formula; space group; system; theory; result
Al3NiRh2TiHf2; Amm2; -; DFT (PBEsol); mean density of states in a window of roughly ±0.4 eV centred on E_F 0.528 states/eV per atom
Au6Mg; P4/mmm; neutral Au vacancy (V_Au) (8-fold site), periodic cell with 28 atoms; hybrid DFT (HSE06); mean density of states in a window of roughly ±0.4 eV centred on E_F 0.234 states/eV per atom
Ba2Nb5O9; P4/mmm; Sb substituting for Nb (5-fold site), 1 in 10; r2SCAN+SOC; mean density of states in a window of roughly ±0.4 eV centred on E_F 0.205 states/eV per atom
Ir3TbB2; P6/mmm; C-on-B substitution (C_B), 1/12 substitution; DFT (r2SCAN); "mean density of states in a window of roughly ±0.4 eV centred on E_F 0.380 states/eV per atom; spin polarisation near the Fermi level -20.84 %; M_tot per cell 35.95 μB; maximum local spin moment 5.826 μB"